gas-phase reaction Hf(CH3)2Cp2 + Si(OH)(OSiH3)3 → Hf(OSi(OSiH3)3)(CH3)Cp2 + CH4, second reactant: a molecular model of a lone silanol; surface modeled: silica by PBE0-D3(BJ)//ωB97X-D3(BJ) (remark: not checked against measurements) → Δ‡H at 298 K (singlet PES, referenced to separated reactants) -3.3 kJ/mol
unpassivated TiN(100) surface, reaction RuCp2 → Ru(C5H5)* + C5H5* (dissociative adsorption), 1.16 nm² supercell by r2SCAN+rVV10 (remark: not checked against measurements; its electronic state is in doubt) → adsorption energy before reaction, E(adsorbed) − E(separated) -0.77 eV
adsorbate-free Co(0001), reaction H2 → H* + H* (dissociative adsorption), 0.84 nm² supercell by r2SCAN+rVV10 (remark: this method missed its lab check on barriers) → surface reaction barrier from the adsorbed reactant, E_act 0.06 eV, apparent barrier referenced to separated reactants -0.27 eV, barrier for the reverse reaction 1.01 eV
gas-phase dissociation Zn(CH2SiMe3)Cl⁻ → Zn(CH2SiMe3)⁻ + Cl by ωB97M-V//ωB97X-D3(BJ) (remark: not checked against measurements) → dissociation energy at 0 K 3.97 eV
polar orthorhombic ZrO2 whose cation sites are 6.25% Gd and 3.12% Ti, with 1.56% of the O sites vacant to compensate, unstressed, a single quasi-random Zr29Gd2TiO63 supercell, uniform P reversal in which polar and spacer layers trade places by DFT-PBEsol (remark: the same calculation in r2SCAN+rVV10 missed its lab check; real films switch at far lower fields) → forward intrinsic coercive field (maximum-slope estimate from the switching path) 6.5 MV/cm, intrinsic coercive field from the maximum slope of the switching path, backward 6.0 MV/cm
4H-SiC (P63mc), P on Si's site next to interstitial N, 4H polytype, charge +1, spin 1/2, on the quasi-cubic site of Si, about C1 symmetry, nucleus: C with 1 N at 1.36 Å, 1 P at 1.73 Å and 1 Si at 1.82 Å, with the most spin by hybrid DFT (HSE06) → smallest-magnitude principal value of the ¹³C hyperfine tensor 6.41 MHz, ¹³C hyperfine principal value A2 (intermediate in magnitude) 8.22 MHz, ¹³C hyperfine principal value Azz (largest in magnitude) 203 MHz, core contribution to A_iso(¹³C) -76.1 MHz
SiHCl3* dissociation to SiCl3* + H* on Si-terminated PtSi(011) (cell axes ordered b < a < c) by optB88-vdW//rev-vdW-DF2 (remark: the same calculation in rev-vdW-DF2 missed its lab check) → activation barrier relative to the adsorbed reactant 0.38 eV, ETS relative to the gas-phase reactant -0.11 eV
interstitial O impurity at an asymmetric Σ27 grain boundary in fcc Cu, (1 -4 1)/(-11 -4 5), misorientation 35.4°, number 12 of 91 candidate sites, most stable first, ranked by a machine-learned force field, solute areal density 1.23 nm⁻² by DFT (r2SCAN) (remark: not checked against measurements; the solute changed the boundary's structure) → solute segregation energy with respect to the most stable solute site in bulk Cu (negative for attraction) -0.97 eV
bare Mo(110), reaction Mo(NMe2)4 → Mo(NMe2)3* + NMe2* (Mo(NMe2)4 = tetrakis(dimethylamido)molybdenum) at a full inhibitor layer of bis(dimethylamino)dimethylsilane (bound by SiMe2(NMe2)2 → SiC6H17N2* + ½ H2; 2.0 per nm²), 1.54 nm² cell, gas at 10 Pa by transition-state theory on r2SCAN+rVV10 (remark: not checked against measurements; a product has no bond to the surface, and might desorb; an unconfirmed saddle; its electronic state is in doubt; the inhibitors move aside, over an unknown barrier; the product can fall back, so it assumes a further step that takes 1 s; with estimated vibrations) → log10(r_net / s⁻¹) per site at 150 °C, competing reactions neglected -22.7, log10(r_net / s⁻¹) per site at 250 °C, competing reactions neglected -21.1, log10(r_net / s⁻¹) per site at 350 °C, competing reactions neglected -20.5
the gas-phase addition MoO2(acac)2 + H2 → MoH(O)(acac)2(OH), acac: acetylacetonate by ωB97M-V//ωB97X-D3(BJ) → Eckart transmission coefficient for the highest-energy transition state at 100 °C 14, Eckart transmission coefficient for the highest-energy transition state at 200 °C 3.8, Eckart transmission coefficient for the highest-energy transition state at 300 °C 2.3, Eckart transmission coefficient for the highest-energy transition state at 400 °C 1.8
Al3Zr (I4/mmm), interstitial H, D023 structure by PBEsol + defect scattering theory (remark: not checked against measurements) → direction-averaged residual resistivity per atomic percent in the dilute limit 2.57 μΩ cm per at.%
Al–Sb oxidation by Br2(aq) in AlSb modeled as the Al(OH)2(H2O)-SbH2 cluster, extra explicit H2O: 3, etchant: 1 mol/L, mechanism: one-step oxidation by ωB97M-V/C-PCM//B3LYP-D4 (remark: this method missed its lab check; includes the metal's uptake of water; the metal may hold too few waters) → free energy of the pre-reaction complex with respect to the isolated reactants at 25 °C -0.4 kJ/mol, Gibbs energy of the transition state relative to the separated reactants (Sb-Br forms, Al-Sb breaks and Br-Br breaks, 25 °C) 28.7 kJ/mol, product-complex free energy at 25 °C, referenced to the free reactants -316.4 kJ/mol